[r²SCAN+rVV10] amorphous Si3N4 with 4.3 NH2 and 4.3 NH per 100 Å² of surface, reaction butanal → C4H8O* (in which the surface's Si-N bond parts), surface cell area 1.16 nm² (remark: one patch of a glass that a learned potential made; the slab has a lower form): O–Si separation at the saddle point for the bond that forms = 2.53 Å, C–N separation at the saddle point for the bond that forms = 1.55 Å, d_TS(Si–N) of the bond cleaved in the reaction = 1.89 Å, lower limit on the imaginary-mode wavenumber at the TS = 144 1/cm, ΔE_ZPE of the transition state with respect to the isolated reactants = 0.10 eV
[r²SCAN+rVV10] bare Si(001)-2×1 surface, reaction H2O(g) → OH* + H* (dissociative adsorption; OH goes to the Si atom and H to the Ge atom) at the two atoms of one dimer (bare Si and bare Ge), 2.36 nm² supercell: R(O-Si) in the transition-state geometry, new bond = 1.80 Å, R(H-Ge) in the transition-state geometry, new bond = 1.84 Å, TS bond length of the O–H bond that is cleaved = 1.30 Å, lower bound on ν‡ (imaginary mode, absolute value) = 1300 1/cm
[r²SCAN+rVV10] amorphous SiO2 with 1.4 free OH per nm², ligand transfer O* + Htfac → O-H* + tfac* (tfac = trifluoroacetylacetonate), which hands tfac to a top Si atom (originally bonded to 4 O), 1.45 nm² cell (remark: one patch of a glass that a learned potential made; the site is in a strained three-membered ring; the surface is metastable, as it has a lower form): interatomic O-Si distance in the activated complex (bond made by the reaction) = 1.77 Å, interatomic H-O distance in the activated complex (bond made by the reaction) = 1.03 Å, H-O separation at the saddle point (bond broken in the reaction) = 1.50 Å, lower bound on the imaginary-mode wavenumber of the transition state = 75 1/cm
[r²SCAN+rVV10] otherwise H-covered 4H-SiC(000-1) with bilayer steps, reaction H2O(g) → OH* + H* (dissociative adsorption; OH goes to the Si atom and H to the C atom) at an atom of a step's edge and a top atom bonded to it (bare Si and bare C), 2.62 nm² cell: R(O-Si) in the transition-state geometry, new bond = 1.87 Å, R(H-C) in the transition-state geometry, new bond = 1.74 Å, TS bond length of the O–H bond that is cleaved = 1.10 Å, lower bound on ν‡ (imaginary mode, absolute value) = 691 1/cm
[r²SCAN+rVV10] otherwise H-covered Si(110), reaction H2O(g) → OH* + H* (dissociative adsorption) at two bonded surface atoms (bare Si and bare Si), 1.25 nm² cell: R(O-Si) in the transition-state geometry, new bond = 1.82 Å, R(H-Si) in the transition-state geometry, new bond = 1.88 Å, TS bond length of the O–H bond that is cleaved = 1.26 Å, lower bound on ν‡ (imaginary mode, absolute value) = 1306 1/cm